DFT results

Task: estimate the r2SCAN result for MoFeP$_2$ [P6$_3$/mmc, no. 194].
Answer: heat of formation -0.54 eV per atom

Task: estimate the r2SCAN result for CaYRh$_2$Zn [Imm2, no. 44].
Answer: mean Bader basin volume V$_{Bader}$ of Ca 13.2 Å³, mean Bader basin volume V$_{Bader}$ of Y 16.3 Å³, mean Bader basin volume V$_{Bader}$ of Rh 25.9 Å³ and mean Bader basin volume V$_{Bader}$ of Zn 17.8 Å³

Q: What does r2SCAN give for Sc$_2$Mn$_3$RhSi$_4$ [P$\bar{4}$m2, no. 115]?
A: The 3d orbital population per Sc atom (occupied states) is 1.9, the normalized first moment of the occupied Sc 3d projected density of states about E$_F$ is -2.22 eV, the 3d orbital population per Mn atom (occupied states) is 5.9, the normalized first moment of the occupied Mn 3d projected density of states about E$_F$ is -2.43 eV, the 4d orbital population per Rh atom (occupied states) is 8.4 and the normalized first moment of the occupied Rh 4d projected density of states about E$_F$ is -3.63 eV.

Task: estimate the r2SCAN result for α-KNO$_3$ [Pnma, no. 62].
Answer: m$_e$* 2.30 m0

Q: What does r2SCAN give for Sc$_4$Rh$_2$Ga [R$\bar{3}$m, no. 166]?
A: The imaginary part of the dielectric constant due to interband transitions at 0.5 eV is 52, the imaginary part of the dielectric constant due to interband transitions at 0.75 eV is 47, the imaginary part of the dielectric constant due to interband transitions at 1 eV is 34, the imaginary part of the dielectric constant due to interband transitions at 1.25 eV is 29, the imaginary part of the dielectric constant due to interband transitions at 1.5 eV is 20 and the imaginary part of the dielectric constant due to interband transitions at 2 eV is 15.

Q: What does HSE06 give for CuMgSi2O6 [C2/c]?
A: The computed energy band gap is 3.84 eV.

Task: estimate the r2SCAN result for LaYPd3 [Cmcm].
Answer: lanthanum 5d density of states at the Fermi energy per eV per lanthanum atom 0.75, lanthanum 4f density of states at the Fermi energy per eV per lanthanum atom 0.069, yttrium 4d density of states at the Fermi energy per eV per yttrium atom 0.63 and palladium 4d density of states at the Fermi energy per eV per palladium atom 0.18

Q: What does r2SCAN+U give for Tl$_3$Mn$_2$SnF$_9$ [P$\bar{3}$m1, no. 164]?
A: The Mn–F nearest-neighbor distance is 2.09 Å, the Sn–F nearest-neighbor distance is 2.35 Å and the Tl–F nearest-neighbor distance is 2.96 Å.

Task: estimate the r2SCAN+U result for Er$_5$Mo$_2$O$_{12}$ [C2, no. 5].
Answer: μ$_{net}$ without 4f moments 0.00 μB per formula unit

Task: estimate the r2SCAN result for antiperovskite Ca$_3$SnN.
Answer: Ca–N nearest-neighbor distance 2.44 Å and Ca–Sn nearest-neighbor distance 3.45 Å

Task: estimate the r2SCAN result for CrPd$_9$Te$_2$ [P4/mmm, no. 123].
Answer: mean Bader basin volume V$_{Bader}$ of Cr 11.2 Å³, mean Bader basin volume V$_{Bader}$ of Pd 16.0 Å³ and mean Bader basin volume V$_{Bader}$ of Te 18.8 Å³

Task: estimate the r2SCAN+rVV10 result for FeN$_2$F$_2$ [C2/m, no. 12].
Answer: heat of formation -1.36 eV per atom